Computed values

rhombohedral vanadium chromium selenide V3CrSe8 in R-3m, freestanding sheet, 2 layers by SCAN+rVV10 => density of electronic states g(E) within roughly 0.2 eV on either side of the Fermi level 0.504 states/eV per atom, near-E_F spin polarization 80.77 %, maximum spin magnetic moment on a single atom 2.907 μ_B
rhombohedral titanium indium nitride Ti2In2N in R-3m, (10-11) face, 10.8 Å film by vdW-DF2 => density of electronic states g(E) within roughly 0.2 eV on either side of the Fermi level 0.735 states/eV per atom
GdRu2B2 in Fddd, (010) surface, 4.4 Å film by r2SCAN meta-GGA => density of electronic states g(E) within roughly 0.2 eV on either side of the Fermi level 0.663 states/eV per atom, near-E_F spin polarization -0.74 %, maximum spin magnetic moment on a single atom 6.829 μ_B
monoclinic intermetallic Ag4CuAl3 in P2/m, (110) face, 12.3 Å film by HSEsol => density of electronic states g(E) within roughly 0.2 eV on either side of the Fermi level 0.246 states/eV per atom